Computed values

Within r2SCAN, NP-SnPtLa (1 0 0) (terminated by La over Sn) is found to have an azimuthally averaged tensile surface stress of 1.2 N/m.

The Se_P defect in monoclinic IrSbP in P2₁/c, no. 14 was studied in DD-RSH-CAM (remark: further charges may be stable), where its E(+1/−1) - E_VBM equals 0.74 eV and its E_CBM - E(+1/−1) equals 0.48 eV.

A statistically disordered mixed crystal of Bi₂Te₂.₆₆₇Se₀.₃₃₃ in R3̄m, no. 166 was studied in HSE06, where its calculated band gap bowing parameter equals 0.57 eV.

Within r2SCAN, Al on Hf's site next to Ga on Hf's site in HfZrO4 in Pc (an ordered alloy) (remark: some electrons of Al_Hf–Ga_Hf(-4) may be the host's own; Al_Hf–Ga_Hf(-4) may not be converged; some electrons of Ga_Hf(-3) may be the host's own; the host may rearrange around Ga_Hf(-3)) is found to have a complex binding energy ((Al_Hf-Ga_Hf)⁻⁴ formed from Al_Hf⁻¹ + Ga_Hf⁻³, > 0 is attractive) of 0.32 eV.

The Ag_Zn defect in triclinic InZn₃AgS₅ in P1, no. 1 (Wyckoff site 1a, (x, y, z) = (0.5, 0.34, 0.01), atomic chemical potentials minimizing the defect formation energy) was studied in r2SCAN with HSE06 band edges (remark: further charges may be stable), where its E_form (E_F at midgap) equals 0.23 eV.

Within r2SCAN+rVV10, orthorhombic PrI₂Cl in Cmcm, no. 63 is found to have a geometric thickness of one layer (without vdW radii) of 3.75 Å, a d_interlayer (bulk) of 6.85 Å and a nearest atom-pair distance across the interlayer gap of 3.95 Å.

The V_Nb defect in orthorhombic Nb₂Cs₅S₄Cl₉ in Immm, no. 71 was studied in r2SCAN+rVV10 with HSE06 band edges (remark: further charges may be stable), where its emission FWHM at 300 K for hole capture in charge state -2 equals 0.49 eV.

O vacancy in Ca2Sb2O7 in Imma (site 8h at 0 0.09 0.27, in the growth that favours it most) was studied in r2SCAN with HSE06 band edges (remark: further charges may be stable), where its formation energy at the VBM for charge state +2 equals -3.36 eV, its formation energy at the VBM for charge state +1 equals -0.92 eV and its formation energy at the VBM for charge state 0 equals 1.44 eV.